First-principles data

YScS3 in Cmcm; r²SCAN+rVV10; formation energy -2.33 eV per atom
Ge2ON2 in Cmc21, no. 36, gap: HSE06, wavelength: 589, thickness: 500; an independent-particle absorption spectrum (r²SCAN+rVV10, shifted to HSE06's gap); Abbe number 39.8
silver tricyanomethanide in Ima2, no. 46; r2SCAN; electronic permittivity 3.23; lowest optical vibration at Γ 34 cm⁻¹; highest vibration at Γ, with the longitudinal shift 2299 cm⁻¹
Pd5AlI2 in I4/mmm, no. 139; PBEsol; product of λ and the phonons' mean square energy 30 meV²; logarithmic mean energy of the phonons that couple 9.3 meV
PbBr2 in C2/m; r²SCAN+rVV10; density 6.30 g/cm³; cohesive energy 3.06 eV/atom [observed: PbBr2 (Pnma): density 6.66 g/cm³ (298 K), cohesive energy 2.42 eV per atom (heats of formation)]
mercuric iodide in P-3m1, no. 164; r²SCAN+rVV10; mean electron effective mass 0.48 electron masses [observed: HgI2 (phase not stated): electron mass 0.37 m_e (single crystal, in the basal plane, 1.2 K, cyclotron resonance)]
ScIr2Al in Fm-3m; PBEsol; net magnetic moment 0.00 μB per atom
Pb2TeSe in R-3m; HSE06+D3, of the electrons alone, at long wavelengths; birefringence 0.042; refractive index 4.540